DFT results

crystal & symmetry & case & method & remark & result \\
\hline
BaZrPt & P4/nmm, No. 129 & - & r²SCAN & - & volume 28.8 A^3/atom \\
Li3Nb2VCo3Al3 & Imm2 & - & revPBE0 & - & volume 12.5 A^3/atom \\
Ga2TeSe & P4mm & - & HSE & - & bulk modulus B0 47 GPa \\
AgHg2GaSe4 & I-42m & - & PET-OMat-S+D3(BJ) (machine-learned potential) & - & volume 27.1 A^3/atom \\
Ag3SO4F & P-43m & - & GGA-PBEsol & without LO-TO splitting & highest Γ-point phonon frequency 1018 cm-1 \\
NaSr₂CsCl₆ & R3, No. 146 & - & HSE & - & theoretical band gap 6.43 eV \\
ordered Ga₀.₄Al₀.₆N & I4/mmm, No. 139 & under +3.6% shear between [110] and [001] & r²SCAN & - & average distance from each atom to its closest neighbor 2.035 Å; d_min(Ga–first shell) 2.058 Å; distance from Ga to its farthest first-shell neighbor 2.082 Å \\
SrYAgSSe₂ & Cmcm, No. 63 & - & GGA-PBEsol & - & hole effective mass (harmonic mean over directions) 0.371 m0; Hill shear modulus 30.22 GPa; modulus of elasticity (Hill average) 76.76 GPa; Poisson's ratio νH in the Hill approximation 0.270; longitudinal wave speed cL in a polycrystal 4.146 km/s \\
Si₇C & Pmm2, No. 25 & - & GGA-PBEsol & - & E_f 0.13 eV atom⁻¹ \\
LuHfSbO₆ & P312, No. 149 & - & GGA-PBEsol & - & lowest zone-center optical phonon frequency (negative if imaginary) 78.56 cm-1; average high-frequency dielectric constant 4.311; polarization-averaged long-wavelength refractive index 2.076; birefringence (ne − no) -0.186 \\
VSTe & R-3m & - & HSE06+D3(BJ) & doubtful & magnetization M 0.56 μB per atom \\
RbGaO₂ & I4̄2d, No. 122 & - & MACE-MPA-0 (machine-learned potential) & - & E_f -1.95 eV atom⁻¹ \\
Ti6O & P-31m & +1.2% uniaxial strain along [0001] & GGA-PBEsol & - & density of electronic states g(E) within roughly 0.2 eV on either side of the Fermi level 0.770 states/eV per atom; strain-induced change in total energy 1.635 meV atom⁻¹; σ (uniaxial, tension positive) 2.732 GPa \\
ordered Mg₀.₄Cd₀.₆S & I4̄m2, No. 119 & - & GGA-PBEsol & without LO-TO splitting & highest Γ-point phonon frequency 380 cm-1 \\
InGaSTe2 & Cc & -1% biaxial strain in the (001) plane & GW (G0W0@HSE06) & - & theoretical band gap 2.50 eV \\
Ba₃WO₆ & R3̄, No. 148 & - & HSE & - & max. Γ phonon freq. (computed cell) 785.9 cm-1 \\
Ta₃NbHf₂C₆ & P3m1, No. 156 & - & HSE & - & E_f -0.87 eV atom⁻¹ \\
RbSr₃ZnPAs₂ & Pmm2, No. 25 & - & GGA-PBEsol & without LO-TO splitting & highest Γ-point phonon frequency 235 cm-1 \\
Ga4PAsSb2 & Amm2 & - & DFT-LDA & - & theoretical band gap 0.00 eV \\
LuCuSnS3 & P21/m & - & GGA-PBEsol & - & static dielectric constant 38.1 \\
Sr₄AsBiO & I4mm, No. 107 & - & r2SCAN-L & doubtful & hole effective mass (harmonic mean over directions) 0.333 m0 \\
LuSeF & P6₃/mmc, No. 194 & - & GGA-PBEsol & - & volume 17.1 A^3/atom \\
CdCN2 & R-3m & +1.2% shear strain between [11-20] and [1-100] & DFT-LDA & - & static dielectric constant 11.4 \\
CaZrN₂ & R3̄m, No. 166 & +1% (0001) biaxial strain & PET-OMat-S (machine-learned potential) & - & strain-induced change in total energy 3.309 meV atom⁻¹; average of the two in-plane principal stresses (tension taken as positive) 3.908 GPa \\